DFT results

r²SCAN shifted to the HSE06 gap predicts that monoclinic lithium tetrahydroberyllate [P2₁/c] has a refractive index n (λ → ∞) of 1.73, an ε_inf of 3.00, a refractive index at 589 nm of 1.77, a birefringence in the long-wavelength limit of 0.018, a Δn at 589 nm of 0.021 and a νd of 30.

r²SCAN shifted to the HSE06 gap gives tetragonal Ruddlesden-Popper Hf₂Sr₃O₇ [I4/mmm] a refractive index n (λ → ∞) of 1.91, an ε_inf of 3.66, a refractive index at 589 nm of 1.94, a birefringence in the long-wavelength limit of 0.021, a Δn at 589 nm of 0.022 and a νd of 43.